Simulation summary

Si2H6* → SiH3SiH2* + H* on Ru(10-15) precovered with 8.9 O/nm², lateral cell area: 1.35 nm² / harmonic transition-state theory on r2SCAN+rVV10//rev-vdW-DF2 (remark: the same calculation in rev-vdW-DF2 missed its lab check on clean surfaces' barriers; the layer rearranges into a higher form than its reference, and a lower one may exist; an adsorbate has partly split; an adsorbed state may be short-lived; the search may have missed a lower arrangement of the layer; the barrier may be too low, as DFT didn't follow the whole path) / lg(k_rev/s⁻¹) at 300 °C, site-normalised, unit coverages 1.1
reaction [Hg(C2H3O2)(H2O)3]⁺(aq) ⇌ [Hg(C2H3O2)(OH)(H2O)2](aq) + H⁺(aq), ligand, in any protonation state: acetate / r2SCAN-D4/SMD//B3LYP-D4 with 12 explicit outer waters (remark: the same calculation in ωB97M-V/SMD missed its lab check; the method's mean absolute error on like measurements is 2.6 log units; a structure keeps a stray imaginary mode) / negative base-10 logarithm of the acid dissociation constant at 25 °C 0.2
W self-diffusion along the coincidence interface of W(001) with TiN(001), commensurate 8:9 interface supercell, rotated 45°, TiN strained -0.2%/-0.2% / GGA-PBEsol (remark: the same calculation in r2SCAN missed its lab check; an idealized interface) / tungsten vacancy migration barrier in the [010] direction 2.80 eV / tungsten vacancy migration barrier in the [-100] direction 2.80 eV
gaseous ScEt3, name: triethylscandium / ωB97X-D3(BJ) / Hirshfeld atomic charge of Sc 0.51 e / charge per ethyl group (Hirshfeld) -0.17 e
Si0.5Ge0.5(100) with all dimers as OH–Si–Ge–H, alternating in orientation along the row, surface O atom (bonded to Si, and to Hf of the adsorbate; level with the adsorbate-free surface's top heavy atom) beside reacted Hf(NMe2)4 (turned into C8H25HfN4 (with H from the slab, on O)), at a coverage of 0.82/nm² / r2SCAN on r2SCAN+rVV10 geometries (remark: one random arrangement of the alloy; other products may be lower) / net Bader charge of the oxygen atom in the ground state -1.49 e / Bader charge of O with the core hole (hole charge included) -0.88 e
protolytic elimination of HCl from NbCl5 + HBr to form NbBrCl4 in the gas phase / ωB97X-D3(BJ) / entropy change of the reaction at 298 K and 1 bar 7.6 J/(mol K) / change in zero-point energy on reaction 0.6 kJ/mol
interstitial O near the interface of SiO2 on Si(001), 1.3 Å into the Si from interface 1, bonded to 2 Si at charge 0, Fermi level at the VBM of Si, against O2 molecules / HSE (remark: one site in one model; the defect moves or rebonds away from this site; not checked against measurements) / defect formation energy E_f for q = 0 -4.03 eV
first intermediate in the aqueous cleavage of the B-N bond of B(NH2)2-NHB(NH2)2 (a cluster model of boron nitride) by water (helped by H3PO4), 3 further explicit waters, etchant at 1 mol/L, associative path; at this point: adduct / ωB97M-V/SMD//B3LYP-D4 / Wiberg bond order (WBO) of the boron–nitrogen bond to the leaving group 0.84 / central B atomic charge (IAO) 0.77 e / IAO atomic charge on the departing N atom -0.82 e / Wiberg bond order of the new B–O bond 0.79
monolayer SnS2 supported by a polar CuGaP2Se6 monolayer, cells: √3×√3 on 1×1, rotation: 30°, strained to fit: polar layer, its dipole: away from SnS2, its contact side: without Cu / r2SCAN+rVV10 (remark: not checked against measurements) / CBO (SnS2 CBM minus polar-layer CBM) -0.265 eV / E_CB of SnS2 on the vacuum scale (zero in the vacuum beneath the polar layer) -4.693 eV
monoclinic HfO2 [P21/c], F on O's site next to Sc on Hf's site, charge +1, spin 1/2, on the O site with 3 Hf at a mean 2.08 Å, about C1 symmetry, nucleus: O with 3 Hf at 2.04 to 2.19 Å, 2.69 Å from the atom with the most spin / r2SCAN on HSE06 geometries / ¹⁷O quadrupolar coupling constant C_Q -1.75 MHz / atomic spin population (Voronoi partitioning) 0.085 electrons
sapphire (Al2O3), nitrogen at an interstitial site, net spin moment: 1 μB for charge +2, 2 μB for charge +1 / DD-r2SCAN (remark: the same atoms are lower as another defect; a lower electronic state was found; one vibration describes it poorly; the carrier changes its orbital on the way; such barriers missed their lab check, and real ones can be far lower) / E_b,p (classical, CC diagram, q = +1 before capture) 0.01 eV
the reaction Co(CH2CHCH2)(CO)3* → Co(CH2CHCH)(CO)3* + H* on Si-terminated CoSi2(111) precovered with 6.1 I per nm², 1.49 nm² cell / optB88-vdW//rev-vdW-DF2 (remark: the same calculation in rev-vdW-DF2 missed its lab check on clean surfaces' barriers; the barrier may be far too high, as the path may not begin at the reactant's lowest pose; the layer rearranges into a higher form than its reference, and a lower one may exist; the search may have missed a lower arrangement of the layer; it binds differently on the clean surface) / ΔE_TS relative to the clean surface (gas-phase reference for both) 1.69 eV